Simulation summary

compound & system & method & remark & peak cross-section of the O K-edge absorption (1st of 2 peaks) [Mb] & peak cross-section of the O K-edge absorption (2nd of 2 peaks) [Mb] \\
\hline
a-InZnO (In:Zn = 2:1) & O atom (of a hydroxyl; neighbours In at 2.18 Å (which has 5 O), In at 2.30 Å (6 O), In at 2.63 Å (6 O); H at 0.978 Å; 0.98 Å from the defect) at interstitial H (charge +1; as a hydroxyl; nearest metals Zn at 2.7 Å, In at 2.7 Å, In at 2.9 Å, Zn at 3.0 Å and In at 3.2 Å), 1 eV smearing, energy calibration from the experimental ZnO peak position & LAK with a full core hole on r²SCAN geometries & not checked against measurements; a learned potential made the glass & 1.34 & 0.95 \\